First-principles data

At the hybrid DFT (HSE06) level, delafossite silver indium oxide (space group No. 166) shows a Nv*K* (electrons, HSE06) of 1, a HSE06 conduction-band effective mass in the light-mass direction of 0.28 m_e, an effective mass m* of electrons along the axis of largest mass from the HSE06 hybrid functional of 0.37 m_e, an assured HSE06 conduction-band complexity factor of 1, an assured conduction-band density of states effective mass at the HSE06 level of 0.33 m_e and a minimum vertical separation between the two lowest conduction bands near the CBM (HSE06, up to 5 eV) of 4.19 eV.
According to RPBE, the (010) face of Y3Ni (space group No. 62) has a ΔE_H (RPBE) of -1.00 eV.
According to DFT (r2SCAN), Ga2GeO5 (space group Pnnm) has a clamped-ion permittivity ε∞ computed with the r2SCAN functional of 3.28.
According to DFT (r2SCAN), ordered MnCoGe0.5Si0.5 (space group No. 26) has a minimum site-exchange energy of two unlike atoms of 0.03 eV.
At the DFT (r2SCAN) level, the (012) face of Ca2Ga3Si (space group No. 25) shows a γ_surf of 0.91 J m⁻².
According to DFT (r2SCAN), Pd3Se4 (space group R-3m) has a ΔHf of -0.15 eV/atom.
According to r²SCAN+U, CoO2 (space group C2/m) has a net magnetization of 0.00 μB per atom.
At the band alignment (HSE06, as a correction to r²SCAN) level, the (100) face of zircon-type yttrium arsenate (space group No. 141) (atoms: as cut, against: GaAs) shows a ΔEc relative to GaAs (HSE06) of 1.26 eV, a HSE06 hole injection barrier from GaAs of 3.57 eV and a barrier height min(Φe, Φh) from GaAs at the HSE06 level of 1.26 eV.